Simulation summary

1. Cd2ZnSe3 in Cmc21, (010) surface: r²SCAN+rVV10 surface energy 0.45 J/m2